Computed values

PaCoSn in F-43m; r2SCANh; magnetic moment per atom 0.0 Bohr magnetons per atom
KMnO₂ in Cmcm; r2SCAN+U; magnetic moment per atom 0.0 Bohr magnetons per atom